At the rev-vdW-DF2 level, a bilayer of BiTeCl (Te-Bi-Cl from the bottom) on BiTeCl (Cl-Bi-Te from the bottom) in AcB AcB stacking (sites lettered from the bottom, anions in capitals) (remark: not checked against measurements; sensitive to the choice of valence shells) shows an energy relative to AcB CbA stacking of -17.92 meV per unit cell and an interlayer spacing between the facing atomic planes of 3.088 Å.